Computed values

With r2SCAN+rVV10, we obtain for an F atom (bonded to 3 Ti of the surface; one of 2 alike) of reacted hexafluoroacetylacetone (enol) (split into C5HF4O2 (on Ti), 2 × F (on Ti) and H (on Ti)) on pristine Ti(0001) (areal coverage of 0.84 per square nanometer) (remark: other products may be lower) a shortest bond length F-Ti (to the surface) of 2.05 Å, a longest bond length F-Ti (to the surface) of 2.16 Å and a height above the adsorbate-free surface's top heavy atom of 1.2 Å.